Simulation summary

V₄Cr (R3̄m), shear strain of +0.75% between the [112̄0] and [0001] directions; DFT (r2SCAN); density of states within about 0.2 eV of the Fermi level 1.313 states/eV per atom; energy relative to the unstrained cell 0.144 meV/atom; shear stress 0.503 GPa
Al₃Ga₂Sb₂As₃ (Cm), (001) plane strained biaxially by +0.5%; DFT-PBEsol; lowest optical phonon at the zone centre (negative if imaginary) 50.85 cm⁻¹
HgSnZn₂Te₄ (C2/m); DFT (r2SCAN); density of states within about 0.2 eV of the Fermi level 0.200 states/eV per atom
BeZnTe₂ (Pmn2₁), uniaxial [001] strain of +2.4%, laterally clamped; DFT (r2SCAN); energy relative to the unstrained cell 3.802 meV/atom; uniaxial stress, positive in tension 1.968 GPa
La₂NiZnSi₂ (Pmm2); BLYP (remark: doubtful: it includes the strain energy of another functional's geometry); energy of formation -0.63 eV/atom
La₂PtAu (P4/mmm); PET-OMat-S (machine-learned potential); energy of formation -0.93 eV/atom
Ag2Ga2TeS3 (C2); PET-OMAD-S+D3(BJ) (machine-learned potential); energy of formation -0.44 eV/atom
BaSrTe₂O₆ (R3̄); DFT (r2SCAN) (remark: without LO-TO splitting); top optical phonon 731 cm-1